When VMo2N3 (P-6m2) is calculated with SevenNet-0 (machine-learned potential), the formation energy from the elements is -0.68 eV/atom.
When ZnSnSe2 (Pm) is calculated with MACE-MPA-0 (machine-learned potential), the formation energy from the elements is -0.47 eV/atom.
When CuInHf2O6 (P4/mmm) is calculated with SevenNet-l3i5 (machine-learned potential), the formation energy from the elements is -2.08 eV/atom.
When RbAgF3 (Pm-3m) (initial space group: Pm-3m) is calculated with GGA-PBE, the formation energy from the elements is -1.97 eV/atom.
When ZrWSi4 (F222) is calculated with DFT-LDA (remark: doubtful: it includes the strain energy of another functional's geometry), the formation energy from the elements is -0.47 eV/atom.
When Zr4NbN5 (R-3m) is calculated with r2SCAN meta-GGA, the formation energy from the elements is -1.82 eV/atom.
When W4S3Te5 (Pm) is calculated with rev-vdW-DF2, the formation energy from the elements is -0.31 eV/atom.
We ran MACE-MPA-0 (machine-learned potential) on La2HgPbSi2 (Imm2) (remark: doubtful: it relaxed to a cell whose proportions differ from the given one's by over 8%) and found that its formation energy from the elements is -0.41 eV/atom.
We ran r2SCAN+rVV10 on scandium aluminate (ScAlO3) (R32) (remark: doubtful: it includes the strain energy of another functional's geometry) and found that its formation energy from the elements is -3.59 eV/atom.
We ran SevenNet-0 (machine-learned potential) on In6GaN7 (R3m) and found that its formation energy from the elements is 0.00 eV/atom.
When Al6N3AsP2 (P31m) is calculated with GGA-PBE (remark: doubtful: it includes the strain energy of another functional's geometry), the formation energy from the elements is -0.63 eV/atom.
We ran MACE-MPA-0+D3(BJ) (machine-learned potential) on bismuth oxychloride (BiOCl) (Pnma) and found that its formation energy from the elements is -1.46 eV/atom. Measurements on BiOCl (P4/nmm) find a formation enthalpy of -87.3 kcal/mol (298 K).
We ran GGA-PBEsol on EuGe2-type calcium disilicide (P-3m1) and found that its formation energy from the elements is -0.40 eV/atom. As measured, CaSi2 (R-3m) has a formation enthalpy of -151 kJ/mol.
We ran GGA-PBEsol on MoRu (R-3m) and found that its formation energy from the elements is 0.13 eV/atom.
When Nb5CN4 (P-6m2) is calculated with GGA-PBEsol, the formation energy from the elements is -1.17 eV/atom.
When HfTa2N3 (P-3m1) is calculated with GGA-PBE, the formation energy from the elements is -1.16 eV/atom.